SevenNet-0 (machine-learned potential) gives Nb$_{2}$Se$_{5}$ (P2/m) a frequency of the lowest Γ-point optical mode (negative values denote imaginary frequencies) of -33.68 cm-1.
GFN1-xTB (tight binding) gives Ge$_{3}$Si$_{5}$ (Cm) (+1.5% [100] uniaxial strain, lateral dimensions fixed) a frequency of the lowest Γ-point optical mode (negative values denote imaginary frequencies) of 71.37 cm-1.
SevenNet-0 (machine-learned potential) predicts that NaY3S3TeSe (P-6) has a frequency of the lowest Γ-point optical mode (negative values denote imaginary frequencies) of 38.46 cm-1.
PET-OMat-S (machine-learned potential) predicts that GeSi7 (Pmm2) has a frequency of the lowest Γ-point optical mode (negative values denote imaginary frequencies) of 112.4 cm-1.
EAM (force field) predicts that hcp Ag (P6$_{3}$/mmc) ((10$\bar{1}$0) plane strained biaxially by -1.2%) has a frequency of the lowest Γ-point optical mode (negative values denote imaginary frequencies) of 80.13 cm-1.
optB88-vdW predicts that TaSi (P63/mmc) (at 4.5 GPa) has a frequency of the lowest Γ-point optical mode (negative values denote imaginary frequencies) of 68.01 cm-1.
r2SCAN+rVV10 gives HfSSe (P3m1) a frequency of the lowest Γ-point optical mode (negative values denote imaginary frequencies) of 115.7 cm-1.
MACE-MPA-0 (machine-learned potential) predicts that CuGaW2O8 (P2) has a frequency of the lowest Γ-point optical mode (negative values denote imaginary frequencies) of 90.95 cm-1.
r2SCAN predicts that Pb2ZrTiO6 (Pmm2) (+1% biaxial strain in the (001) plane, other dimensions held) has a frequency of the lowest Γ-point optical mode (negative values denote imaginary frequencies) of -42.84 cm-1.
SevenNet-0 (machine-learned potential) predicts that Ta3VC4 (Pm-3m) has a frequency of the lowest Γ-point optical mode (negative values denote imaginary frequencies) of 79.82 cm-1.
PET-MAD-S 1.6 (machine-learned potential) predicts that VZrHf$_{2}$Si$_{4}$ (Pmm2) has a frequency of the lowest Γ-point optical mode (negative values denote imaginary frequencies) of -40.84 cm-1.
PET-OMat-S (machine-learned potential) predicts that Sn$_{2}$Ge$_{3}$SSe$_{4}$ (Cm) has a frequency of the lowest Γ-point optical mode (negative values denote imaginary frequencies) of -106.0 cm-1.
PET-OMat-S (machine-learned potential) gives a sheet of Al$_{2}$SeS a frequency of the lowest Γ-point optical mode (negative values denote imaginary frequencies) of 52.52 cm-1.
PET-OMat-S (machine-learned potential) gives W$_{4}$Ta (Fmmm) a frequency of the lowest Γ-point optical mode (negative values denote imaginary frequencies) of 76.28 cm-1.
PET-OMat-S (machine-learned potential) predicts that In3P2As (P3m1) has a frequency of the lowest Γ-point optical mode (negative values denote imaginary frequencies) of 42.74 cm-1.
PBEsol gives SrAl4 (I4/mmm) (+0.8% biaxial strain in the (100) plane) a frequency of the lowest Γ-point optical mode (negative values denote imaginary frequencies) of 65.27 cm-1.
PBE+D3(BJ) predicts that 2H-TaS$_{2}$ has a frequency of the lowest Γ-point optical mode (negative values denote imaginary frequencies) of 20.37 cm-1.
GFN1-xTB (tight binding) predicts that Nb$_{2}$SSe$_{3}$ (P3m1) has a frequency of the lowest Γ-point optical mode (negative values denote imaginary frequencies) of -38.27 cm-1.
PET-MAD-S 1.6 (machine-learned potential) gives a sheet of CdSnO$_{2}$ a frequency of the lowest Γ-point optical mode (negative values denote imaginary frequencies) of 109.0 cm-1.
PET-OMat-S (machine-learned potential) gives InGaNSb (P4/mmm) a frequency of the lowest Γ-point optical mode (negative values denote imaginary frequencies) of -327.0 cm-1.
PBEsol predicts that MoNb (Cmmm) has a frequency of the lowest Γ-point optical mode (negative values denote imaginary frequencies) of 194.9 cm-1.
PBEsol predicts that NaScO2 (I41/amd) (at 4.5 GPa) has a frequency of the lowest Γ-point optical mode (negative values denote imaginary frequencies) of 143.7 cm-1, an average ε$_{∞}$ of 4.235, an isotropically averaged refractive index n(λ → ∞) of 2.058 and an extraordinary minus ordinary refractive index of 0.006.
PET-OMAD-S (machine-learned potential) gives double perovskite BiYBa$_{2}$O$_{6}$ (Fm$\bar{3}$m) a frequency of the lowest Γ-point optical mode (negative values denote imaginary frequencies) of -114.3 cm-1.
MACE-MPA-0 (machine-learned potential) gives Ti$_{2}$VHfO$_{8}$ (P422) a frequency of the lowest Γ-point optical mode (negative values denote imaginary frequencies) of -157.8 cm-1.